Calculated properties

Q: What does HSE12s give for Hf2Pt3Pd(110) (P4mm, No. 99) (film thickness 9.7 Å)?
A: The calculated bandgap is 0.00 eV.

Task: estimate the r2SCAN result for Hf3Si2(101) (P4/mbm, No. 127) (film thickness 4.8 Å).
Answer: calculated bandgap 0.00 eV

Q: What does HSE03+SOC give for AuAsTe(010) (Cm, No. 8) (film thickness 8.0 Å)?
A: The calculated bandgap is 0.00 eV.

Task: estimate the TM result for FePtTe4 (P2/m).
Answer: calculated bandgap 0.00 eV